Calculated properties

Calculations on Pt4ZrHf3Ge4 (#215) with DFT (PBE) yield a harmonic mean of the directional hole effective masses of 0.346 mₑ.
With r2SCAN+D3(BJ), we obtain for a sheet of WMoS2Te2 (Cm) (1 layer) a harmonic mean of the directional hole effective masses of 3.765 mₑ.
Calculations on BiSbSe3 (#160) with r2SCAN+D3(BJ) yield a harmonic mean of the directional hole effective masses of 0.240 mₑ.
Calculations on Sn2GeC3N8 (#6) with DFT (PBE) (remark: doubtful) yield a harmonic mean of the directional hole effective masses of 4.982 mₑ.
With rev-vdW-DF2, we obtain for an atomically thin sheet of brucite MgH2O2 (1 ML) a harmonic mean of the directional hole effective masses of 1.110 mₑ.
Calculations on rhombohedral LaAlO3 (R-3c) with DFT (PBE) yield a harmonic mean of the directional hole effective masses of 1.634 mₑ and a highest Gamma-point phonon wavenumber of the calculated cell of 727.1 cm-1.
With r2SCAN meta-GGA, we obtain for ZrAl2O5 (#63) a harmonic mean of the directional hole effective masses of 1.183 mₑ.
With rSCAN, we obtain for HfInCuO4 (#74) a harmonic mean of the directional hole effective masses of 2.069 mₑ.
With r2SCAN meta-GGA, we obtain for MoSSe (#186) a harmonic mean of the directional hole effective masses of 0.762 mₑ.
With DFT (PBEsol), we obtain for GaSc4InN6 (#65) (remark: doubtful) a harmonic mean of the directional hole effective masses of 0.479 mₑ.
With DFT-LDA, we obtain for an atomically thin sheet of Mo3WO12 (#8) (number of layers: 2) a harmonic mean of the directional hole effective masses of 1.153 mₑ.
Calculations on a sheet of β-PbO (Pbcm) (1 layer) with revPBE+D3(BJ) yield a harmonic mean of the directional hole effective masses of 1.243 mₑ.
Calculations on MgZn2Cd3O6 (P3m1) with r2SCAN meta-GGA yield a harmonic mean of the directional hole effective masses of 0.492 mₑ.
With AM05, we obtain for Sc6Ga3YN10 (#6) a harmonic mean of the directional hole effective masses of 0.476 mₑ.
Calculations on Cs2Pt3S4 (Fmmm) with r2SCAN meta-GGA yield a harmonic mean of the directional hole effective masses of 1.205 mₑ.
With DFT-LDA, we obtain for Ga6InAlAs8 (#121) a harmonic mean of the directional hole effective masses of 0.085 mₑ and a mixing energy relative to InGa3As4 and AlGa3As4 in the P-4m2 structure of -0.774 meV per atom.
With PBE+D3(BJ), we obtain for an atomically thin sheet of GaTlSeTe (#156) (number of layers: 2) a harmonic mean of the directional hole effective masses of 1.345 mₑ.
Calculations on Si3Ge3N8 (C2) with r2SCAN+rVV10 (remark: doubtful) yield a harmonic mean of the directional hole effective masses of 1.380 mₑ.
Calculations on an atomically thin sheet of MnCdCl4 (#12) (1 ML) with LDA+U (remark: doubtful) yield a harmonic mean of the directional hole effective masses of 1.121 mₑ.
With mBJ, we obtain for Mg2SnGeO6 (Cm) (remark: doubtful) a harmonic mean of the directional hole effective masses of 6.155 mₑ.
Calculations on Al2B4P5N (#21) with r2SCAN+rVV10 yield a harmonic mean of the directional hole effective masses of 0.403 mₑ.
Calculations on BiSbS2I2 (#26) with DFT-LDA (remark: doubtful) yield a harmonic mean of the directional hole effective masses of 0.481 mₑ.
Calculations on SiGe5C6 (P31m) with GFN1-xTB (tight binding) yield a harmonic mean of the directional hole effective masses of 0.425 mₑ, a Voigt–Reuss–Hill shear modulus of 99.29 GPa, a Young's modulus (Voigt–Reuss–Hill average) of 246.1 GPa, a highest Gamma-point phonon wavenumber of the calculated cell of 897.9 cm-1, a mixing energy relative to GeC and SiC in the P-6m2 structure of -29.92 meV per atom and a Hill-averaged Poisson ratio of 0.239.
With DFT (PBEsol), we obtain for NbTaGa2O8 (#122) a harmonic mean of the directional hole effective masses of 1.261 mₑ, a Voigt–Reuss–Hill shear modulus of 51.25 GPa, a Young's modulus (Voigt–Reuss–Hill average) of 140.6 GPa, a highest Gamma-point phonon wavenumber of the calculated cell of 913.1 cm-1 and a mixing energy relative to GaNbO4 and GaTaO4 in the I-4m2 structure of 0.426 meV per atom.
With DFT (PBEsol), we obtain for SrPbSiGeO6 (Pmmm) a harmonic mean of the directional hole effective masses of 0.613 mₑ and a mixing energy relative to SrPbGe2O6 and SrPbSi2O6 in the P4/mmm structure of 1.039 meV per atom.
With DFT (PBEsol), we obtain for SnZnO2 (#8) a harmonic mean of the directional hole effective masses of 0.348 mₑ.
With DFT (PBEsol), we obtain for Sc2AlN3 (Immm) a harmonic mean of the directional hole effective masses of 0.396 mₑ, a Voigt–Reuss–Hill shear modulus of 159.7 GPa, a Young's modulus (Voigt–Reuss–Hill average) of 386.3 GPa, a Hill-averaged Poisson ratio of 0.210, a longitudinal acoustic velocity (polycrystalline average) of 10.08 km s⁻¹ and a v_t (polycrystal) of 6.111 km s⁻¹.
With DFT (PBE), we obtain for Al2Ga3PAs4 (#160) a harmonic mean of the directional hole effective masses of 0.138 mₑ, a Voigt–Reuss–Hill shear modulus of 41.78 GPa, a Young's modulus (Voigt–Reuss–Hill average) of 103.5 GPa, an elastic constant C11 of 129.0 GPa and an elastic constant C12 of 38.35 GPa.
With DFT (PBE), we obtain for Zn4Be2Te3Se3 (#8) a harmonic mean of the directional hole effective masses of 0.268 mₑ.
Calculations on an atomically thin sheet of ZrHf3Se5S3 with DFT (PBEsol) yield a harmonic mean of the directional hole effective masses of 0.182 mₑ.
With rev-vdW-DF2, we obtain for WMo3Te2S6 (Pm) a harmonic mean of the directional hole effective masses of 1.002 mₑ and a mixing energy relative to WMo3Te8 and WMo3S8 in the Pmm2 structure of 24.52 meV per atom.
Calculations on ZB indium phosphide with DFT (PBEsol) yield a harmonic mean of the directional hole effective masses of 0.112 mₑ and a highest Gamma-point phonon wavenumber of the calculated cell of 317.0 cm-1. Experimentally, it has a hole mass of 0.64 m_e.